First-principles data

According to MACE-MPA-0+D3(BJ) (machine-learned potential), C12H12S4 (P21/c) (at 3 GPa) has a lowest optical phonon at the zone centre (negative if imaginary) of 24.48 cm⁻¹.
According to PET-OMat-S (machine-learned potential), ordered Mg0.4Cd0.6S0.8Se0.2 (I-4m2, tetragonal) has a lowest optical phonon at the zone centre (negative if imaginary) of 44.26 cm⁻¹.
According to r²SCAN, NbMnAs (P-62m, hexagonal) (remark: not the ground state; doubtful) has a lowest optical phonon at the zone centre (negative if imaginary) of 79.96 cm⁻¹.
According to PET-OMAD-S (machine-learned potential), La2Pt8P (Amm2, orthorhombic) has a lowest optical phonon at the zone centre (negative if imaginary) of 38.05 cm⁻¹.
At the MACE-MPA-0 (machine-learned potential) level, gamma titanium aluminide (uniaxially strained by +2.25% along [110]) shows a lowest optical phonon at the zone centre (negative if imaginary) of 220.5 cm⁻¹.
According to MACE-MPA-0 (machine-learned potential), Ca2RuAg3O6 (C2/m, monoclinic) has a lowest optical phonon at the zone centre (negative if imaginary) of 42.84 cm⁻¹.
According to SevenNet-0 (machine-learned potential), Sr2Nb2O7 (C2/m) has a lowest optical phonon at the zone centre (negative if imaginary) of 85.00 cm⁻¹.
At the GGA-PBEsol level, Ti4FeZn (P4/mmm, tetragonal) shows a lowest optical phonon at the zone centre (negative if imaginary) of 112.8 cm⁻¹.
According to PET-OMat-S (machine-learned potential), MnFe2Pt2Co5 (P4mm, tetragonal) has a lowest optical phonon at the zone centre (negative if imaginary) of 60.17 cm⁻¹.
According to PET-OMat-S (machine-learned potential), ordered Cd0.6Zn0.4S0.2Te0.8 (Cm, monoclinic) has a lowest optical phonon at the zone centre (negative if imaginary) of 31.67 cm⁻¹.
At the GGA-PBEsol level, SrMoF6 (Fm-3m, cubic) shows a lowest optical phonon at the zone centre (negative if imaginary) of 24.81 cm⁻¹.
According to EAM (force field), Co8Pd3 (C2/m, monoclinic) has a lowest optical phonon at the zone centre (negative if imaginary) of 74.49 cm⁻¹.
According to MACE-MPA-0 (machine-learned potential), Ti3Ta3C4 (P3m1, trigonal) has a lowest optical phonon at the zone centre (negative if imaginary) of -61.04 cm⁻¹.
According to PET-OMat-S (machine-learned potential), Ag8Ga (I4/mmm, tetragonal) has a lowest optical phonon at the zone centre (negative if imaginary) of 72.70 cm⁻¹.
According to GGA-PBEsol, ordered LuIn0.5Ga0.5CO (P3m1, trigonal) has a lowest optical phonon at the zone centre (negative if imaginary) of 53.57 cm⁻¹.
According to GGA-PBEsol, YNi2Ga2 (Fddd) has a lowest optical phonon at the zone centre (negative if imaginary) of 42.15 cm⁻¹.
At the GGA-PBEsol level, MoCo2Pt (P4/mmm, tetragonal) shows a lowest optical phonon at the zone centre (negative if imaginary) of -29.67 cm⁻¹.
At the SevenNet-l3i5 (machine-learned potential) level, HfZr2N (Cmmm, orthorhombic) shows a lowest optical phonon at the zone centre (negative if imaginary) of 81.06 cm⁻¹.
According to MACE-MPA-0 (machine-learned potential), Sc2FeSn4Ge2 (I4/mmm) has a lowest optical phonon at the zone centre (negative if imaginary) of 23.41 cm⁻¹.
At the PET-OMat-S (machine-learned potential) level, Ta2TiSi3C6 (P3m1, trigonal) shows a lowest optical phonon at the zone centre (negative if imaginary) of 46.09 cm⁻¹.
According to GGA-PBEsol, SnPbSSe (Pmmn, orthorhombic) has a lowest optical phonon at the zone centre (negative if imaginary) of -100.2 cm⁻¹.
According to HSE, La2ZrO2 (I4/mmm, tetragonal) has a lowest optical phonon at the zone centre (negative if imaginary) of 59.36 cm⁻¹.
At the HSE level, MoRu5Si4 (P4/mmm, tetragonal) shows a lowest optical phonon at the zone centre (negative if imaginary) of 35.38 cm⁻¹.
According to r²SCAN, ordered Hg0.5Cd0.5Se0.5Te0.5 (R3m, rhombohedral) has a lowest optical phonon at the zone centre (negative if imaginary) of 21.97 cm⁻¹.